Calculated properties

With PBEsol+SOC, we obtain for ThCr2Si2-type YIr2Si2 a plasma frequency of 4.3 eV, a vF,rms of 0.52 ×10⁶ m/s, a logarithmic average phonon frequency ω_log of 20 meV, an Allen–Dynes root-mean-square phonon frequency ω2 of 29 meV, an EPC constant λ × second moment of the phonon energy ⟨ω²⟩ of 270 meV² and a phonon energy at which the cumulative electron-phonon coupling λ(ω) reaches half its total of 17 meV.

Calculations on La3Mg3In8 (Immm) with r²SCAN yield a superconducting critical temperature Tc at μ* = 0.10 of 0.15 K and a superconducting critical temperature Tc at μ* = 0.16 of 0.00 K.

With r2SCAN+SOC, we obtain for F2 La1 S2 Y1 (P4mm, No. 99) an intrinsic conductivity normalised by the relaxation time τ at 900 K of 0.00017 ×10¹⁸ per Ω m s.

Calculations on B2 Mg3 O8 Pd1 (C2/m, No. 12) (T = 600 K) with r²SCAN yield a third-order anharmonic force in classically sampled thermal configurations as a percent of the harmonic force of 18, a percent 4-phonon contribution to τ⁻¹ of heat-carrying phonons of 11 and a coherences' conductivity κC as a percentage of total lattice thermal conductivity of 5.

With HSE06+SOC, we obtain for negative charge carriers (e⁻) in As2 Nb1 (C2/m, No. 12) a maximum PF/τ at 300 K of 11 ×10¹⁰ W/(m K² s), a maximum PF/τ at 600 K of 30 ×10¹⁰ W/(m K² s) and a maximum PF/τ at 900 K of 44 ×10¹⁰ W/(m K² s).

Calculations on Ga1 In1 N2 (Pmc21, No. 26) with r²SCAN yield a highest polar LO phonon frequency of 683 cm^-1.

Calculations on GaCr4Se8 (F-43m) with r²SCAN yield a 1D u_rms(Ga) at 0 K of 0.043 angstrom, a 1D u_rms(Cr) at 0 K of 0.047 angstrom and a 1D u_rms(Se) at 0 K of 0.043 angstrom.

With r2SCAN+SOC, we obtain for negative charge carriers (e⁻) in Li1 Sb1 Yb1 (Pnma, No. 62) (remark: The undoped crystal's own electrons and holes change the coefficient by 10 μV/K or more up to 10²¹ per cm³ at 300 K, up to 10²¹ at 600 K and up to 10²¹ at 900 K, and the second set's often at heavier doping and lower temperature too. Those values hang on the overlap, and on giving electrons and holes the same relaxation time. r2SCAN can close a real gap) a Seebeck coefficient at 300 K and a carrier concentration of 1e+18 cm⁻³ of -76 uV/K, a Seebeck coefficient at 300 K and a carrier concentration of 1e+19 cm⁻³ of -76 uV/K, a Seebeck coefficient at 300 K and a carrier concentration of 1e+20 cm⁻³ of -75 uV/K and a Seebeck coefficient at 300 K and a carrier concentration of 1e+21 cm⁻³ of -54 uV/K.

Calculations on F1 O4 Rh1 S1 (P-1, No. 2) with r²SCAN yield a Rh-projected ⟨ωph⟩ of 249 cm^-1, a S-projected ⟨ωph⟩ of 674 cm^-1, an O-projected ⟨ωph⟩ of 536 cm^-1 and a F-projected ⟨ωph⟩ of 363 cm^-1.

Calculations on Ag1 Ga1 Se4 Sn1 (I-4, No. 82) with r2SCAN+rVV10 yield a specific heat capacity at constant volume cV (T = 298 K) of 0.272 J/g·K.

Calculations on Al1 O1 Sc3 (Cmcm, No. 63) with r²SCAN yield a TCR at 300 K of 0.39 % per K, an electrical resistivity at 77 K of 4.1 uOhm cm, a 8 nm wire resistivity at 300 K along the best of three axes of 24 uOhm cm, an electronic mean free path λ at T = 300 K weighted by contribution to the current of 4.4 nm, a Drude scattering time τ at 300 K of 12 fs and an electron thermal conductivity ke at 300 K (WF law) of 19 W/m-K.

Calculations on Bi2 Se1 Te2 (P21/m, No. 11) with HSE06+SOC yield an undoped σ/τ along the least conducting axis at 300 K of 0.078 ×10¹⁸ per Ω m s, an undoped σ/τ along the least conducting axis at 600 K of 0.92 ×10¹⁸ per Ω m s and an undoped σ/τ along the least conducting axis at 900 K of 2.3 ×10¹⁸ per Ω m s.

Calculations on Al1 As8 Ga7 (F-43m, No. 216) with r²SCAN (remark: signs depend on the cell's orientation) yield a linear EO (Pockels) coefficient r41 of 2.13 pm/V.

Calculations on GdS2 (P21/c) with r2SCAN and PBEsol yield a static dielectric constant κ of 22.9.

With r2SCAN+rVV10, we obtain for La2OTe2 (Ibam) (at 600 K) a third-order anharmonic force in classically sampled thermal configurations as a percent of the harmonic force of 23, a percent 4-phonon contribution to τ⁻¹ of heat-carrying phonons of 13 and a coherences' conductivity κC as a percentage of total lattice thermal conductivity of 17.

Calculations on Ga1 Ni2 S3 (Cc, No. 9) with r2SCAN+U and PBEsol+U (remark: signs depend on the cell's orientation) yield an e31 coefficient of 0.12 C/m², an e32 coefficient of 0.06 C/m², an e33 coefficient of 0.23 C/m² and an e35 coefficient of -0.01 C/m².